Computed values

Q: What does r²SCAN give for orthorhombic TiGeSi2O8 in Immm (-1% isotropic strain within the (100) plane)?
A: The lattice constant a is 5.630 Å, the lattice constant b is 6.060 Å, the lattice constant c is 6.136 Å, the density is 4.833 g/cm³, the mean distance to the nearest neighbour is 1.803 Å and the shortest distance from O to its first shell of neighbours is 1.769 Å.

Q: What does rev-vdW-DF2 give for tetragonal ordered Sn0.5Ge0.5O in P4/nmm (+4.5% isotropic strain within the (001) plane)?
A: The lattice constant a is 3.896 Å, the lattice constant c is 8.970 Å, the density is 5.447 g/cm³, the mean distance to the nearest neighbour is 2.209 Å, the shortest distance from O to its first shell of neighbours is 2.157 Å and the longest distance from O to its first shell of neighbours is 2.262 Å.

Q: What does r²SCAN give for Pd3Ag3Sn2 in Pmm2 (-0.8% biaxial strain in the (100) plane)?
A: The lattice constant a is 4.741 Å, the lattice constant b is 5.812 Å, the lattice constant c is 4.974 Å, the density is 10.66 g/cm³, the mean distance to the nearest neighbour is 2.818 Å and the shortest distance from Ag to its first shell of neighbours is 2.790 Å.

Q: What does LDA give for orthorhombic RuPdZn2 in Pmm2 (+0.5% isotropic strain within the (010) plane)?
A: The lattice constant a is 2.667 Å, the lattice constant b is 4.119 Å, the lattice constant c is 4.892 Å, the density is 10.45 g/cm³, the mean distance to the nearest neighbour is 2.590 Å and the shortest distance from Pd to its first shell of neighbours is 2.604 Å.

Task: estimate the PBE+U result for Ba5MoMn4O15 in Cmmm.
Answer: lattice constant a 5.759 Å, lattice constant b 28.99 Å and lattice constant c 3.982 Å

Q: What does PBEsol give for orthorhombic ordered Si0.25Ge0.75O2 in Immm (pressure: 4.5 GPa)?
A: The lattice constant a is 5.657 Å, the lattice constant b is 6.122 Å, the lattice constant c is 6.141 Å, the density is 5.840 g/cm³, the mean distance to the nearest neighbour is 1.822 Å and the shortest distance from O to its first shell of neighbours is 1.782 Å.

Q: What does PBEsol give for tetragonal ordered CdSe0.5S0.5 in P-4m2?
A: The lattice constant a is 4.215 Å, the lattice constant c is 5.959 Å, the density is 5.268 g/cm³ and the mean distance to the nearest neighbour is 2.561 Å.

Q: What does PBEsol give for orthorhombic HfSnO4 in Cmmm (+0.8% isotropic strain within the (010) plane)?
A: The lattice constant a is 6.828 Å, the lattice constant b is 6.808 Å, the lattice constant c is 3.220 Å, the density is 8.014 g/cm³, the mean distance to the nearest neighbour is 2.081 Å and the shortest distance from Sn to its first shell of neighbours is 2.085 Å.